First-principles data

rev-vdW-DF2 predicts that the reaction CH3CH2C(O)CHCCHCH* → CH3CH2C(O)CHCCHC* + H* on Ir(211) has a C-H distance in the transition state (breaking bond) of 1.47 Å, a magnitude of the transition state's imaginary frequency (rigid slab) of 796 cm-1, a net Bader charge on the adsorbate in the transition state of -0.82 e and a zero-point correction to the forward barrier of -0.21 eV.
HSE06 on r²SCAN geometries gives an O atom (bonded to 4 In; 2.43 Å from the defect) at an O vacancy holding one H (charge -1; as H on metal; the missing O was bonded to 3 In; nearest metals In at 1.4 Å, In at 2.1 Å, In at 2.3 Å, Zn at 2.9 Å and Zn at 3.3 Å) in non-crystalline In–Ga–Zn oxide with [In]:[Ga]:[Zn] = 4:2:3 (remark: such values missed their lab check; a learned potential made the glass; it may ionize in a larger cell; metals trap two of the electrons, and in HSE06 such forms are almost never as stable as charge +1) a quadrupole coupling C_Q of ¹⁷O of 3.54 MHz.
r²SCAN+rVV10 predicts that the etch step *RuO + *Cl → RuOCl(g) (the Ru is an adatom, and takes Cl from the terrace) on Ru(0001) bearing 4.0 terrace Cl per nm² (simulation cell with a 1.01 nm² cross-section parallel to the surface) has a Ru-Cl distance at the transition state (a bond that the reaction forms) of 2.56 Å, a Ru-Cl distance at the transition state (a bond that the reaction breaks, shorter of two) of 2.96 Å, a Ru-Cl distance at the transition state (a bond that the reaction breaks, longer of two) of 4.01 Å and a lower bound on the transition state's imaginary frequency of 80 cm-1.
ωB97M-V//ωB97X-D3(BJ) gives gaseous NbBr2⁻ (anion of: niobium dibromide) (remark: a ground state's spin is unsure) a ground-state spin multiplicity of 5.
DFT (r2SCAN) gives an In atom (bonded to 6 O; 3.86 Å from the defect) at interstitial H (charge -1; as a hydroxyl; nearest metals In at 2.6 Å, In at 2.7 Å, In at 2.8 Å, In at 2.9 Å and In at 3.1 Å) in non-crystalline In-Ga oxide of metal composition In:Ga = 3:1 (remark: such values missed their lab check, which had only other elements; a learned potential made the glass; it may ionize in a larger cell; metals trap two of the electrons, and in HSE06 such forms are almost never as stable as charge +1) a quadrupole coupling C_Q of ¹¹⁵In of 216 MHz and a field-gradient asymmetry η of 0.14.
scalar-relativistic Hartree-Fock predicts that an isolated pair of neutral Si and Cu atoms (lowest electronic state found, spin-unrestricted) (remark: unlike r2SCAN's) has a net number of unpaired spins (1.5 Å apart) of 3, a net number of unpaired spins (1.6 Å apart) of 3, a net number of unpaired spins (1.8 Å apart) of 3 and a net number of unpaired spins (2 Å apart) of 3.
rev-vdW-DF2//r²SCAN+rVV10 gives the reaction [C6H6N]H* + HfCl4 → [C6H6N]HfCl3* + HCl at a full inhibitor layer of aniline (bound by aniline → aniline*; 1.8 per nm²) on Pt (111), bare (cell footprint 1.67 nm²) (remark: not checked against measurements) a reaction energy (from the separated reactants to the separated products) of 0.84 eV.
PBEsol ΔSCF on r²SCAN+rVV10 geometries gives an N atom (in a molecule with no bond to the surface; bonded to H and 2 Si; accepting an H bond from O, donating an H bond to O) of intact adsorbed SiMe3(NHSiMe3) on OH-terminated amorphous SiO₂ (4.1 OH nm⁻²) (surface concentration Γ = 0.69 nm⁻²) (remark: its lab check passed, but had no case like this; one small patch, and a learned potential made the glass; the surface is metastable, as it has a lower form) a core-level N 1s binding energy (from the vacuum level of the adsorbate-free surface, calibrated to one measured line) of 403.30 eV.
PBEsol + defect scattering theory gives ruthenium replacing iridium (Ru(Ir)) in IrAl (Pm3̄m) (remark: not checked against measurements; may not be converged with the cell's size; spin-orbit coupling would change it) a residual resistivity in the dilute limit of 0.798 μΩ cm per at.%.
RPBE//r²SCAN+rVV10 gives the etch step *MoI2 + *I → MoI3(g) (the Mo is an adatom, and takes I from the terrace) on Mo(110) bearing 0.9 terrace I per nm² (simulation cell with a 1.12 nm² cross-section parallel to the surface) (remark: not checked against measurements) a reaction energy (to the adsorbed products, before desorption) of 0.36 eV.
transition-state theory on optB88-vdW//r²SCAN+rVV10 predicts that C6H6 adsorbed on amorphous Al₂O₃ surface with an OH density of 7.2 nm⁻² (cell footprint 1.11 nm²) (remark: not checked against measurements; includes a surface proton's move; one patch of a glass that a learned potential made; the slab has a lower form) has a Arrhenius activation energy of molecular desorption (250 °C) of 0.63 eV, a log10 of the rate constant of molecular desorption in s⁻¹ (150 °C) of 7.6, a log10 of the rate constant of molecular desorption in s⁻¹ (250 °C) of 9.1, a log10 of the rate constant of molecular desorption in s⁻¹ (350 °C) of 10.0 and a log10 of the rate constant of molecular desorption in s⁻¹ (450 °C) of 10.7.
PBEsol + transition-state theory with r²SCAN vibrations gives the Al adatom on Al-terminated D513 Ni2Al3(0001) (ideal cut, lowest-energy termination) (remark: the same calculation in r2SCAN missed its lab check on pure metals' adatoms; this ideal face wouldn't be stable in equilibrium) a log10 of the defect's own diffusion coefficient in cm²/s at 300 °C of -6.9.